Simulation summary

DLPNO-CCSD(T)/CBS//B3LYP-D4 plus ωB97M-V/SMD solvation run on reaction H2SO4 + SiF2(OH)(OSiH3) → SiF2(OH)(OS(O)2(OH)) + SiH3(OH) in aqueous solution, 1 M undissociated species in pure water, implicit solvent only (remark: checked against only a few measurements) finished: free energy of reaction ΔG_r (T = 25 °C) = 40.1 kJ mol⁻¹
ωB97M-V//r2SCAN+rVV10 run on Ti(OEt)4 adsorbed on α-cristobalite SiO2(101) with 4.9 single silanols per nm², adsorbed as the whole molecule, 0.61 per square nanometre (remark: the same calculation in r2SCAN+rVV10 missed its lab check; counts from the monomer, though the vapour can be largely dimers) finished: ΔE_ads (negative means binding) = -1.40 eV